Computed values

Ag₂ZnSiTe₄ (space group I4̄2m), (102) slab / r²SCAN+rVV10 / E_surf 0.40 J/m2
Cd2Sn2As3N (space group C2) / r²SCAN+rVV10 / volume 24.1 Å³/atom
BiGaO3 (space group Pcca) / r²SCAN+rVV10, averaged at 300 K / mean hole effective mass mh* 1.61 m_0
lanthanum copper oxyselenide (space group P4/nmm), (102) slab / DFT-r2SCAN / E_surf 0.60 J/m2
La₃Co₂Ga₃ (space group C2/m) / DFT-r2SCAN / elongation ratio of the Wulff shape 1.31 / flatness of the equilibrium crystal shape 1.175 / percentage of total facet area from the dominant form in the equilibrium morphology 27 % / average surface energy γ_avg of the Wulff particle 0.96 J/m2 / E_form (5 nm NP) -0.286 eV per atom / equilibrium morphology sphericity 0.92
Ag2HgSnTe3S (space group Cm) / G0W0 with spin-orbit coupling / calculated bandgap 0.29 eV
Pt₂HfSi (space group Cmcm) / DFT-PBEsol / shear elastic modulus 89 GPa / elastic modulus (E) 236 GPa
orthorhombic bismuth metasilicate (space group Cmc2₁) / r²SCAN+rVV10 / electron effective mass 0.58 m_0
BaCr₂O₄ (space group Pmmn) / DFT-r2SCAN / calculated bandgap 2.15 eV
Rb2ZnGeTe4 (space group I-42m) / DFT-r2SCAN / volume 34.7 Å³/atom
Tl₈Sn₈SbP₇S₃₂ (space group P1) / HSEsol / calculated bandgap 2.11 eV
Cr4Al (space group I4/m) / DFT-r2SCAN / maximum local magnetic moment 2.47 μ_B / magnetisation μ0M 0.00 T / energy gain of the FM state over the most stable alternative spin configuration -303 meV per magnetic atom
Ta₂Al (space group I4/mcm) / DFT-r2SCAN / shear elastic modulus 117 GPa / elastic modulus (E) 292 GPa
Zn₃NiSn₄P₁₆O₄₈ (space group P1) / DFT-r2SCAN / crystal density 3.24 g/cm3 / energy relative to competing phases 60 meV/atom / cohesive energy Ec 5.07 eV per atom
BaSb₂Se₄ (space group P2₁/c) / the study of doping limits (r²SCAN+rVV10, against HSE06's band edges) / n-type pinning energy below the CBM 0.47 eV / p-type doping limit above the VBM -0.06 eV / lower of the n-type and p-type doping limits -0.06 eV
ZrOTe (space group P4/nmm), (001) surface / DFT-r2SCAN / E_surf 0.05 J/m2
Nb₂Mo (space group I4/mmm), (114) slab / DFT-r2SCAN / E_surf 2.76 J/m2
Co₂NiGe₂ (space group Pmma), (211) slab, nonmagnetic calculation / DFT-PBEsol / E_surf 2.03 J/m2
Ba2ScO3F (space group Immm) / DFT-r2SCAN / crystal density 5.56 g/cm3 / energy relative to competing phases 99 meV/atom / cohesive energy Ec 5.94 eV per atom
Ti₈O₁₃ (space group R3̄), element: Ti / r²SCAN, with a core hole / site-averaged titanium 2p3/2 XPS binding energy calculated with a core hole 455.71 eV / range of Ti 2p3/2 core-level binding energies across sites 0.85 eV
U₂Ru₅In (space group Pbam), (010) slab / DFT-r2SCAN / E_surf 1.82 J/m2
Sr2NbO4 (space group I4/mmm), (001) surface / DFT-r2SCAN / E_vac − EF 2.15 eV
La27WPt17 (space group P1) / DFT-r2SCAN / total magnetic moment per atom 0.00 μB per atom
TiRhSi (space group Pnma), (210) surface / DFT-r2SCAN / E_vac − EF 4.64 eV
beta-sodium metagallate / r²SCAN+rVV10 / crystal density 4.00 g/cm3 / energy relative to competing phases 10 meV/atom / cohesive energy Ec 4.56 eV per atom; vs experimental value: density 3.91 g/cm³ (β-NaFeO2 type)
Ag2SnTe2S (space group Cc) / the study of doping limits (r²SCAN, against HSE06's band edges) / p-type doping limit above the VBM -0.03 eV
Fe5RhGa6 (space group Cmmm) / DFT-r2SCAN / crystal density 8.43 g/cm3 / energy relative to competing phases 73 meV/atom / cohesive energy Ec 3.98 eV per atom / DOS at the Fermi level 0.33 per eV per atom
Al₂GeI₈ (space group C2/m) / DFT-HSE06 / calculated bandgap 3.35 eV
BeZnSi2P4 (space group I-4) / DFT-r2SCAN / crystal density 2.97 g/cm3 / energy relative to competing phases 10 meV/atom / cohesive energy Ec 3.94 eV per atom
Ta₅NbC₆ (space group C2/m) / RPBE / ΔE_H (RPBE) 0.18 eV
ZnGaAsS (space group R3m) / NEVPT2 / E(⁴T_1(F)) of Co²⁺ 0.814 eV / d–d excitation energy to the ⁴T_1(P) state of Co(II) 2.35 eV
Cu₇In₈SnTe₁₆ (space group I4̄) / HSEsol / total magnetic moment per atom 0.00 μB per atom